First-principles data

## CH3N(CH2)CH2CH2N(CH3)CH3 adsorbed on the Al/Co-terminated CoAl(110) surface
rev-vdW-DF2 results
minimum adsorbate–surface C–Co distance: 2.06 Å
minimum adsorbate–surface C–Al distance: 2.40 Å
minimum adsorbate–surface H–Co distance: 1.73 Å
minimum adsorbate–surface N–Al distance: 2.09 Å
largest C-H bond length inside the adsorbate: 1.18 Å
largest C-N bond length inside the adsorbate: 1.52 Å

## cyclo[C(CH3)N(CH3)SiN(CH3)]* on Co(0001)
rev-vdW-DF2 results
minimum adsorbate–surface C–Co distance: 2.05 Å
minimum adsorbate–surface N–Co distance: 2.01 Å
minimum adsorbate–surface Si–Co distance: 2.24 Å
C–C bond length in the adsorbate: 1.51 Å
largest C-N bond length inside the adsorbate: 1.47 Å
length of the N–Si bond in the adsorbed state: 1.87 Å